First-principles data

Compound  Space group  Method  Result  observed
TiGe  F-43m  DFT-PBE  volume 25.0 Å^3/atom  -
InGaAlSb3  No. 9  DFT-PBEsol  directionally averaged hole effective mass (harmonic mean) 0.060 m_e; energy relative to the Cm ordering with 71% unlike pairs -1.463 meV per atom  -
PbVO2Se  P4/mmm  SevenNet-l3i5 (machine-learned potential)  K0 73 GPa  -
bromargyrite (AgBr)  -  DFT-r2SCAN  CBM effective mass 0.22 m_e  electron mass = 0.288 m_e (rocksalt, polaron mass, cyclotron resonance)